Calculated properties

r2SCAN+rVV10 run on adsorbed atomic hydrogen on the pristine β-Si₃N₄(0001) surface, 0.67 adsorbates per nm² (remark: the surface is metastable, as it has a lower form) finished: shortest bond from adsorbate H to surface N = 1.01 Å